Calculated properties

Ba2GdTaO6 [Fm-3m] | PBEsol+SOC | total magnetic moment per atom: 0.7 μB/atom
MgZn3O2S2 [C2] | DFT-PBEsol | CBM effective mass: 0.18 m_e
Sr2Ca2Cd2P2BiSb [Cm, No. 8] | optB88-vdW | hole effective mass (harmonic mean over directions): 0.244 m_e
TaWSe3S [Pm, No. 6], ε_biax = -1.5% in the (001) plane | rVV10 (remark: doubtful: the cells may differ in a second way, such as a distortion that only some of them made, so their differences needn't come from the stated change) | DOS near EF (about ±0.2 eV): 0.602 states/eV per atom
InGaS2Se [Cm, No. 8], ε_biax = +0.75% in the (001) plane | r2SCAN+SOC | cell volume per atom: 25 Å³/atom
In4N3As [P3m1, No. 156], under uniaxial strain of -3.6% in the [0001] direction | DFT-r2SCAN (remark: doubtful: the k-mesh, or the interpolation on it, may be too coarse) | minimum first-shell distance around In: 2.144 angstrom | largest In–ligand distance in the first coordination shell: 2.221 angstrom
Sn3S2Se2Te2 [P3m1], on the lattice of Pt3S2Se2Te2 | r2SCAN+D3(BJ) (remark: without LO-TO splitting) | ω_max(Γ): 309 cm⁻¹
Sn2Se3S [C2, No. 5] | DFT-r2SCAN | mean electronic dielectric constant ε∞: 5.934 | long-wavelength index of refraction (isotropic average): 2.436